{"formula": "LuLiS₂", "sg": "#166", "xc": "a fit to the RPA's screening (on r2SCAN's bands)", "range-separation parameter μ [Å⁻¹]": 1.29}
{"formula": "ScRbO₂", "sg": "#166", "xc": "derived from G0W0 with the Bethe-Salpeter equation (from r2SCAN)", "calculated absolute deviation of the optical gap from 5.2 eV [eV]": 0.05}